r2SCAN meta-GGA predicts that Sc2Ni2BiSb in Pm has a bulk modulus of 106 GPa.